Q: What does transition-state theory on r²SCAN+rVV10 give for the reaction AsH3(g) → AsH2* + H* (dissociative adsorption) at two bonded surface atoms (bare Si and bare Si) on otherwise H-covered Si(110) (1.25 nm² cell) (remark: this method missed its lab check on barriers)?
A: The lg(r/s⁻¹) per free surface site, gas → TS, 1 Torr, 600 °C is 4.4, the lg(r/s⁻¹) per free surface site, gas → TS, 1 Torr, 800 °C is 4.1, the lg(r/s⁻¹) per free surface site, gas → TS, 1 Torr, 1000 °C is 4.0, the log10 of the rate constant in s⁻¹ from the adsorbed state at 400 °C is 10.0, the log10 of the rate constant in s⁻¹ from the adsorbed state at 600 °C is 10.7 and the log10 of the rate constant in s⁻¹ from the adsorbed state at 800 °C is 11.2.